r2SCAN-D4/SMD//B3LYP-D4 run on the aqueous oxidation of the Si-Si bond of SiF3-SiH3 (a cluster model of silicon) by H2O2 with NH3, 3 further explicit waters, etchant at 1 mol/L, its parts already together, multistep oxidation (remark: this method missed its lab check; in ωB97M-V/SMD it lies below a neighboring minimum, so is no barrier from that side) finished: relative Gibbs energy of TS2 (hydrogen transfer, 25 °C, separated reactants as zero) = 12.0 kJ/mol
ωB97M-V/SMD//B3LYP-D4 run on oxidation of the Ge-Ge bond of cluster-model germanium, GeH₂(OH)-GeH₃, by peracetic acid (PAA) with added HF in water, extra explicit H2O: 3, etchant: 1 M and preassociated, oxidation: multistep (remark: this method missed its lab check; probably too high, as this functional overestimates saddles with a long O-O bond) finished: Gibbs energy at 25 °C of the 2nd TS (forming bond Ge–O, breaking bonds Ge–Ge and O–O, 2 hydrogen transfers) minus that of the separated reactants = 110.2 kJ/mol
PBE0-D3(BJ)/SMD//B3LYP-D4 run on water attack on cluster-modeled SiO₂ (SiF₃-OSiH₃) with Si-O bond rupture in aqueous solution, 4 additional explicit water molecules, pure water, associative mechanism (remark: this method missed its lab check; in ωB97M-V/SMD it lies below a neighboring minimum, so is no barrier from that side) finished: relative Gibbs energy of TS2 (hydrogen transfer, 25 °C, separated reactants as zero) = 8.7 kJ/mol
ωB97M-V/SMD//B3LYP-D4 run on the aqueous cleavage of the Ge-O bond of Ge(OH)3-OGe(OH)3 (a cluster model of GeO2) by HF2⁻, 1 further explicit water, etchant at 1 mol/L, associative path (remark: this method missed its lab check; in ωB97M-V/SMD it lies below a neighboring minimum, so is no barrier from that side; with so few waters the separated reactants lie too high, so the etchant seems too reactive) finished: relative Gibbs energy of TS2 (hydrogen transfer, 25 °C, separated reactants as zero) = 3.4 kJ/mol
r2SCAN-D4/SMD//B3LYP-D4 run on aqueous cleavage of the Si-O bond of Si(OH)2-O in the ring Si(OH)2O(Si(OH)2O) (a cluster model of strained SiO2) by water (helped by H3PO4), extra explicit waters: 3, etchant: 1 M, mechanism: associative (remark: this method missed its lab check) finished: relative Gibbs energy of TS2 (hydrogen transfer, 25 °C, separated reactants as zero) = 3.2 kJ/mol, ΔG of the second intermediate vs. separated reactants (adduct, 25 °C) = 6.8 kJ/mol
ωB97M-V/SMD//B3LYP-D4 run on wet-etch step in which aqueous F⁻ breaks the Si-O bond of the SiO₂ cluster model SiF₃-OSi(OH)₃, no further explicit solvent waters, etchant at 1 M, associative pathway (remark: this method missed its lab check; no saddle was found, so a constrained structure stands in for it; in ωB97M-V/SMD it lies below a neighboring minimum, so is no barrier from that side; with so few waters the separated reactants lie too high, so the etchant seems too reactive) finished: free energy of the second transition state (Si–O bond breaking) relative to the isolated reactants at 25 °C = 25.2 kJ/mol
LC-ωPBE-D3(BJ)/SMD//B3LYP-D4 run on the aqueous cleavage of the B-O bond of BF2-OSi(OH)3 (a cluster model of borosilicate glass) by HO2⁻ (keeping its O-O bond), 3 further explicit waters, etchant at 1 mol/L, associative path (remark: this method missed its lab check; in ωB97M-V/SMD it lies below a neighboring minimum, so is no barrier from that side) finished: relative Gibbs energy of TS2 (hydrogen transfer, 25 °C, separated reactants as zero) = -52.5 kJ/mol
ωB97M-V/C-PCM//B3LYP-D4 run on Si-Si bond cleavage in SiH₂(SiH₃)-SiH₃ (a cluster model of silicon) by F⁻ in aqueous solution, extra explicit waters: 6, etchant: 1 M, mechanism: associative (remark: this method missed its lab check; no saddle was found, so a constrained structure stands in for it) finished: Gibbs energy change from the separated reactants to transition state 2 (Si–Si bond scission) at 25 °C = 89.3 kJ/mol, ΔG‡ for Si-O bond formation via TS3 measured from the separated reactants at 25 °C = 96.6 kJ/mol
ωB97M-V/SMD//B3LYP-D4 run on Si–Si bond scission in SiH₃-SiH₃ (Si cluster model) by aqueous HF₂⁻, extra explicit waters: 4, etchant: 1 M, mechanism: associative (remark: this method missed its lab check; no saddle was found, so a constrained structure stands in for it) finished: Gibbs energy change from the separated reactants to transition state 2 (Si–Si bond scission) at 25 °C = 90.5 kJ/mol
r2SCAN-D4/SMD//B3LYP-D4 run on aqueous-phase scission of the silicon–oxygen bond in Si(OH)₂F-OSiH₃ (a molecular model for SiO₂) by the OH⁻ ion, extra explicit waters: 6, etchant: 1 M, mechanism: associative (remark: this method missed its lab check; in ωB97M-V/SMD it lies below a neighboring minimum, so is no barrier from that side) finished: relative Gibbs energy of TS2 (hydrogen transfer, 25 °C, separated reactants as zero) = 13.0 kJ/mol, ΔG‡ of TS3 (step with 2 H transfers) with respect to the separated reactants at 25 °C = 9.1 kJ/mol
LC-ωPBE-D3(BJ)/SMD//B3LYP-D4 run on Si-Br bond scission by HF in the halogen-etched Si model cluster Si(SiH₃)₃-Br in water, 1 extra explicit H2O, 1 M etchant, associative mechanism (remark: this method missed its lab check; no saddle was found, so a constrained structure stands in for it; in ωB97M-V/SMD it lies below a neighboring minimum, so is no barrier from that side) finished: free energy of the second transition state (Si–Br bond breaking) relative to the isolated reactants at 25 °C = 36.3 kJ/mol
r2SCAN-D4/SMD//B3LYP-D4 run on the aqueous oxidation of the Ge-Se bond of GeH2(OH)-SeGeH3 (a cluster model of GeSe) by Br2, 3 further explicit waters, etchant at 1 mol/L, multistep oxidation (remark: this method missed its lab check; no saddle was found, so a constrained structure stands in for it) finished: Gibbs energy of the second transition state relative to the separated reactants (Ge-O forms, Ge-Se breaks and Br-Br breaks, 25 °C) = -25.0 kJ/mol